Computed values

Task: estimate the r²SCAN result for an O atom (bonded to 2 Ga; 3.75 Å from the defect) at an O vacancy (charge 0; the missing O was bonded to 3 Ga; nearest metals Ga at 1.4 Å, Ga at 1.7 Å, Ga at 2.3 Å, Ga at 3.3 Å and Ga at 3.4 Å) in amorphous Ga2O3 (a-Ga2O3) (remark: not checked against measurements; a learned potential made the glass; includes a lasting rearrangement of the glass; with the core hole its sign may differ).
Answer: O 1s binding energy shift without final-state effects, relative to the O average in the defect-free film -0.97 eV and initial-state O 1s core-level shift (CLS) from the same atom's binding energy in the pristine structure 0.11 eV

Task: estimate the r²SCAN result for an O atom (bonded to 4 In; 3.23 Å from the defect) at an O vacancy (charge +2; the missing O was bonded to 3 In; nearest metals In at 2.3 Å, In at 2.5 Å, In at 3.0 Å, In at 3.6 Å and In at 3.7 Å) in amorphous In-Zn oxide (In:Zn = 5:1) (remark: not checked against measurements; a learned potential made the glass; includes a lasting rearrangement of the glass; without the cell's charged background, about 0.2 eV higher per unit of positive charge; with the core hole its sign may differ).
Answer: O 1s binding energy shift without final-state effects, relative to the O average in the defect-free film -0.26 eV and initial-state O 1s core-level shift (CLS) from the same atom's binding energy in the pristine structure -0.03 eV

Q: What does r²SCAN give for an O atom (bonded to 1 In and 2 Ga; 2.37 Å from the defect) at an O vacancy holding one H (charge +1; as H on metal; the missing O was bonded to 3 Ga; nearest metals Ga at 1.5 Å, Ga at 1.9 Å, Ga at 3.4 Å, Ga at 3.6 Å and Ga at 3.6 Å) in amorphous In-Ga-O with In:Ga = 1:5 (remark: not checked against measurements; a learned potential made the glass; includes a lasting rearrangement of the glass; without the cell's charged background, about 0.2 eV higher per unit of positive charge; with the core hole its sign may differ)?
A: The O 1s binding energy shift without final-state effects, relative to the O average in the defect-free film is 0.12 eV and the initial-state O 1s core-level shift (CLS) from the same atom's binding energy in the pristine structure is 0.17 eV.

Q: What does r²SCAN give for an O atom (bonded to 3 In and 1 Zn; 3.22 Å from the defect) at an O vacancy (charge 0; the missing O was bonded to 1 In and 3 Zn; nearest metals In at 1.8 Å, Zn at 1.9 Å, Zn at 2.1 Å, Zn at 2.7 Å and Zn at 3.7 Å) in a-InGaZnO (In:Ga:Zn = 5:1:6) (remark: not checked against measurements; a learned potential made the glass; with the core hole its sign may differ)?
A: The O 1s binding energy shift without final-state effects, relative to the O average in the defect-free film is 0.24 eV and the initial-state O 1s core-level shift (CLS) from the same atom's binding energy in the pristine structure is -0.02 eV.

Q: What does r²SCAN give for an O atom (bonded to 2 In and 1 Ga; 3.49 Å from the defect) at an O vacancy holding two H (charge 0; as two H on metals; the missing O was bonded to 2 Ga; nearest metals Ga at 1.7 Å, Ga at 1.9 Å, Ga at 2.6 Å, In at 3.4 Å and In at 3.5 Å) in amorphous In-Ga-O with In:Ga = 1:2 (remark: not checked against measurements; a learned potential made the glass; includes a lasting rearrangement of the glass; with the core hole its sign may differ)?
A: The O 1s binding energy shift without final-state effects, relative to the O average in the defect-free film is -0.47 eV and the initial-state O 1s core-level shift (CLS) from the same atom's binding energy in the pristine structure is 0.15 eV.

Q: What does r²SCAN give for an O atom (bonded to 1 In, 1 Ga and 2 Zn; 3.26 Å from the defect) at an O vacancy with one H 2.6 Å away (charge -1; as H on metal; the missing O was bonded to 3 In and 1 Zn; the metals nearest to the vacant site are In at 1.8 Å, Zn at 2.3 Å, In at 2.3 Å, In at 2.6 Å and Zn at 2.8 Å) in a-InGaZnO (In:Ga:Zn = 2:1:3) (remark: not checked against measurements; a learned potential made the glass; it may ionize in a larger cell; metals trap two of the electrons, and in HSE06 such forms are almost never as stable as charge +1; without the cell's charged background, about 0.2 eV higher per unit of positive charge; with the core hole its sign may differ)?
A: The O 1s binding energy shift without final-state effects, relative to the O average in the defect-free film is -0.12 eV and the initial-state O 1s core-level shift (CLS) from the same atom's binding energy in the pristine structure is 0.14 eV.

Q: What does r²SCAN give for an O atom (bonded to 3 In and 1 Zn; 3.08 Å from the defect) at an O vacancy holding two H (charge 0; as two H on metals; the missing O was bonded to 3 In and 1 Zn; nearest metals In at 1.7 Å, Zn at 2.3 Å, In at 2.4 Å, In at 2.7 Å and In at 3.6 Å) in amorphous In-Zn-O with In:Zn = 1:3 (remark: not checked against measurements; a learned potential made the glass; with the core hole its sign may differ)?
A: The O 1s binding energy shift without final-state effects, relative to the O average in the defect-free film is 0.03 eV and the initial-state O 1s core-level shift (CLS) from the same atom's binding energy in the pristine structure is -0.06 eV.

Q: What does r²SCAN give for an O atom (bonded to 2 Ga and 1 Zn; 3.76 Å from the defect) at an O vacancy (charge 0; the missing O was bonded to 3 Ga; nearest metals Ga at 1.5 Å, Ga at 1.6 Å, Ga at 2.8 Å, Ga at 3.1 Å and Ga at 3.7 Å) in amorphous Ga-Zn oxide (Ga:Zn = 5:1) (remark: not checked against measurements; a learned potential made the glass; with the core hole its sign may differ)?
A: The O 1s binding energy shift without final-state effects, relative to the O average in the defect-free film is -0.20 eV and the initial-state O 1s core-level shift (CLS) from the same atom's binding energy in the pristine structure is -0.10 eV.

Q: What does r²SCAN give for an O atom (neighbours Zn at 1.79 Å (which has 3 O), Zn at 1.91 Å (4 O), Zn at 1.91 Å (4 O); 3.02 Å from the defect) at an O vacancy (charge 0; the missing O was bonded to 1 Ga and 2 Zn; nearest metals Ga at 1.5 Å, Zn at 1.5 Å, Zn at 2.2 Å, Zn at 3.2 Å and Zn at 3.6 Å) in amorphous Ga-Zn oxide (Ga:Zn = 1:5) (remark: not checked against measurements; a learned potential made the glass; with the core hole its sign may differ)?
A: The O 1s binding energy shift without final-state effects, relative to the O average in the defect-free film is -0.41 eV and the initial-state O 1s core-level shift (CLS) from the same atom's binding energy in the pristine structure is 0.45 eV.

Task: estimate the r²SCAN result for an O atom (bonded to 1 In, 2 Ga and 1 Zn; 2.28 Å from the defect) at an O vacancy holding one H (charge +1; as H on metal; the missing O was bonded to 1 In, 2 Ga and 1 Zn; nearest metals Ga at 1.8 Å, In at 2.0 Å, Ga at 2.6 Å, Zn at 3.1 Å and Ga at 3.2 Å) in a-InGaZnO (In:Ga:Zn = 3:2:1) (remark: not checked against measurements; a learned potential made the glass; without the cell's charged background, about 0.2 eV higher per unit of positive charge; with the core hole its sign may differ).
Answer: O 1s binding energy shift without final-state effects, relative to the O average in the defect-free film 0.35 eV and initial-state O 1s core-level shift (CLS) from the same atom's binding energy in the pristine structure 0.27 eV

Q: What does r²SCAN give for an O atom (bonded to 3 In and 1 Zn; 2.96 Å from the defect) (the higher in shift of 2 such) at an O vacancy with one H 3.8 Å away (charge -1; as H on metal; the missing O was bonded to 1 Ga and 2 Zn; the metals nearest to the vacant site are In at 1.6 Å, In at 1.8 Å, Zn at 1.9 Å, Zn at 3.5 Å and In at 3.6 Å) in a-InGaZnO (In:Ga:Zn = 5:1:3) (remark: not checked against measurements; a learned potential made the glass; it may ionize in a larger cell; metals trap two of the electrons, and in HSE06 such forms are almost never as stable as charge +1; without the cell's charged background, about 0.2 eV higher per unit of positive charge; with the core hole its sign may differ)?
A: The O 1s binding energy shift without final-state effects, relative to the O average in the defect-free film is 0.17 eV and the initial-state O 1s core-level shift (CLS) from the same atom's binding energy in the pristine structure is 0.11 eV.

Task: estimate the r²SCAN result for an O atom (neighbours In at 2.04 Å (which has 5 O), In at 2.06 Å (6 O), In at 2.10 Å (5 O); 2.69 Å from the defect) at an O vacancy (charge 0; the missing O was bonded to 3 In and 1 Ga; nearest metals In at 1.7 Å, Ga at 1.8 Å, In at 2.2 Å, In at 2.6 Å and Ga at 3.0 Å) in amorphous In-Ga oxide (In:Ga = 1:1) (remark: not checked against measurements; a learned potential made the glass; with the core hole its sign may differ).
Answer: O 1s binding energy shift without final-state effects, relative to the O average in the defect-free film -0.39 eV and initial-state O 1s core-level shift (CLS) from the same atom's binding energy in the pristine structure 0.33 eV

Q: What does r²SCAN give for an O atom (bonded to 3 Zn; 3.19 Å from the defect) at an O vacancy holding one H (charge -1; as H on metal; the missing O was bonded to 1 Ga and 3 Zn; nearest metals Zn at 1.9 Å, Zn at 2.0 Å, Ga at 2.1 Å, Zn at 2.7 Å and Ga at 2.8 Å) in amorphous In-Ga-Zn oxide (In:Ga:Zn = 1:3:6) (remark: not checked against measurements; a learned potential made the glass; metals trap two of the electrons, and in HSE06 such forms are almost never as stable as charge +1; without the cell's charged background, about 0.2 eV higher per unit of positive charge; with the core hole its sign may differ)?
A: The O 1s binding energy shift without final-state effects, relative to the O average in the defect-free film is -0.55 eV and the initial-state O 1s core-level shift (CLS) from the same atom's binding energy in the pristine structure is 0.28 eV.

Task: estimate the r²SCAN result for an O atom (bonded to 1 In and 3 Zn; 2.92 Å from the defect) at an O vacancy (charge +2; the missing O was bonded to 1 In and 3 Zn; nearest metals Zn at 2.0 Å, Zn at 2.1 Å, Zn at 2.5 Å, In at 2.8 Å and In at 2.9 Å) in amorphous In-Zn-O with In:Zn = 1:2 (remark: not checked against measurements; a learned potential made the glass; includes a lasting rearrangement of the glass; without the cell's charged background, about 0.2 eV higher per unit of positive charge; with the core hole its sign may differ).
Answer: O 1s binding energy shift without final-state effects, relative to the O average in the defect-free film 0.26 eV and initial-state O 1s core-level shift (CLS) from the same atom's binding energy in the pristine structure 0.31 eV

Q: What does r²SCAN give for an O atom (bonded to 1 In and 2 Ga; 3.89 Å from the defect) at an O vacancy holding two H (charge 0; as two H on metals; the missing O was bonded to 4 In; nearest metals In at 2.1 Å, In at 2.2 Å, In at 2.5 Å, In at 2.5 Å and Ga at 3.6 Å) in a-InGaZnO (In:Ga:Zn = 3:1:2) (remark: not checked against measurements; a learned potential made the glass; with the core hole its sign may differ)?
A: The O 1s binding energy shift without final-state effects, relative to the O average in the defect-free film is 0.21 eV and the initial-state O 1s core-level shift (CLS) from the same atom's binding energy in the pristine structure is 0.09 eV.

Task: estimate the r²SCAN result for an O atom (bonded to 1 In and 2 Ga; 2.94 Å from the defect) at an O vacancy holding one H (charge -1; as H on metal; the missing O was bonded to 3 In; nearest metals In at 1.8 Å, In at 2.3 Å, In at 2.5 Å, Zn at 2.9 Å and Ga at 3.0 Å) in a-InGaZnO (In:Ga:Zn = 2:3:1) (remark: not checked against measurements; a learned potential made the glass; metals trap two of the electrons, and in HSE06 such forms are almost never as stable as charge +1; without the cell's charged background, about 0.2 eV higher per unit of positive charge; with the core hole its sign may differ).
Answer: O 1s binding energy shift without final-state effects, relative to the O average in the defect-free film 0.23 eV and initial-state O 1s core-level shift (CLS) from the same atom's binding energy in the pristine structure 0.37 eV